DFT results

Q: What does r2SCAN+rVV10 give for Cd3In2S6 (cadmium indium sulfide) [No. 156]?
A: The net magnetic moment is 0.00 μB/atom.

Q: What does PBE give for stannite-type Cu2FeGeS4?
A: The net magnetic moment is 0.00 μB/atom.

Task: estimate the r2SCAN result for Mn10O9 (manganese oxide) [No. 81].
Answer: net magnetic moment 0.00 μB/atom

Q: What does HSE06 give for CsKFe4O7 (cesium potassium iron oxide) [No. 186]?
A: The net magnetic moment is 0.00 μB/atom.

Q: What does r2SCAN give for Na3Ru2P2 (sodium ruthenium phosphide) [No. 139]?
A: The net magnetic moment is 0.00 μB/atom.

Q: What does PBE give for LaZnBiO [P4/nmm]?
A: The net magnetic moment is 0.00 μB/atom.

Task: estimate the r2SCAN result for AcPt2Si [Cmcm].
Answer: net magnetic moment 0.00 μB/atom

Task: estimate the PBE result for Cu2S3 [P-1].
Answer: net magnetic moment 0.00 μB/atom

Q: What does r2SCAN give for WCrP2 (tungsten chromium phosphide) [No. 194]?
A: The net magnetic moment is 0.00 μB/atom.

Task: estimate the r2SCAN result for Sr2ScOsO6 (strontium scandium osmium oxide) [No. 87].
Answer: net magnetic moment 0.00 μB/atom

Q: What does r2SCAN give for F7GeMnNa [No. 34]?
A: The net magnetic moment is 0.00 μB/atom.

Q: What does r2SCAN give for As2NiO6 [No. 162]?
A: The net magnetic moment is 0.00 μB/atom.